Formula & Symmetry & Method & Remark & Mixing enthalpy with respect to I4/mmm Bi₂O₂Se and I4/mmm Sc₂O₂Se [meV atom⁻¹] \\
\hline
BiSc₃O₄Se₂ & Amm2 & SevenNet-0 (machine-learned potential) & doubtful: the cell and its end members may not have kept one structure & 10.02 \\
ScBi3O4Se2 & Amm2 & HSE06 & doubtful: it includes the strain energy of another functional's geometry & 28.25 \\
ScBiO2Se & Cmcm & AM05 & doubtful: it includes the strain energy of another functional's geometry & 37.70 \\